Calculated properties

With r²SCAN, we obtain for a Ge dangling bond with mixed back-bonding (two Si, one Ge) near SiO₂-covered relaxed Si₀.₅Ge₀.₅(001) (0.9 Å into the Si0.5Ge0.5 from interface 1, total charge +1, reaction: Ge-H + H on an anion → bare Ge + H2) (remark: one path at one site in one model; the reactants have a lower arrangement; the same calculation in HSE06 missed its lab check) an E_initial w.r.t. isolated dangling bond (q = 0) + H₂(g) + hole at the Si₀.₅Ge₀.₅ VB edge of 0.49 eV.
Calculations on •Si≡(Ge,O,Si) dangling bond near the interface of the HfO₂/SiO₂/Si₀.₅Ge₀.₅(001) stack with the Si₀.₅Ge₀.₅ strained to Si (0.4 Å into the Si0.5Ge0.5 from interface 4, the lower (001) face of Si0.5Ge0.5 against SiO2, total charge +1, reaction: Si-H + H on an anion → bare Si + H2) with r²SCAN (remark: one path at one site in one model; the reactants have a lower arrangement; the same calculation in HSE06 missed its lab check) yield an E_initial w.r.t. isolated dangling bond (q = 0) + H₂(g) + hole at the Si₀.₅Ge₀.₅ VB edge of 0.15 eV.